DFT results

An In atom (bonded to 5 O; 3.37 Å from the defect) at an O vacancy holding one H (charge +1; as H on metal; the missing O was bonded to 1 In and 2 Ga; nearest metals Ga at 1.8 Å, Ga at 1.8 Å, In at 2.2 Å, Zn at 3.4 Å and In at 3.4 Å) in underdense amorphous InGaZnO4 of density 5.53 g/cm³ was studied in LAK on r²SCAN geometries (remark: such values missed their lab check, which had only other elements; a learned potential made the glass), where its ¹¹⁵In quadrupolar coupling constant C_Q equals 283 MHz.
The reaction Si* + F* + H2O(g) → Si(OH)* + HF(g) at a top Si atom (originally bonded to 3 O and 1 F) on α-cristobalite SiO2(101) with an F coverage of 4.9 nm⁻² (surface unit cell of 1.63 nm²) was studied in RPBE//r²SCAN+rVV10 (remark: not checked against measurements), where its reaction energy of ligand uptake equals 0.38 eV.